Calculated properties

* clean monoclinic HfO₂(001) slab, surface Hf atom (bonded to 5 O, and to F of the adsorbate; 0.9 Å below the adsorbate-free surface's top heavy atom) beside intact adsorbed WF6, surface coverage 0.95 nm⁻²: r²SCAN+rVV10 (remark: the surface is metastable, as it has a lower form; at best metastable, as a reacted form is lower; a bond of the surface opens) shortest bond length Hf-O 1.99 Å, longest bond length Hf-O 2.26 Å, bond length Hf-F (to the adsorbate) 2.36 Å
* PH₃/AlN(0001) with OH and H₂O on the top-layer Al atoms in a 3:1 ratio, adsorbed without dissociation, 1.00/nm²: r²SCAN+rVV10 (remark: the slab has an unscreened polarization field; the surface is metastable, as it has a lower form) shortest nonbonded distance from adsorbate P to surface H 2.49 Å, largest change in P-H bond length on adsorption -0.005 Å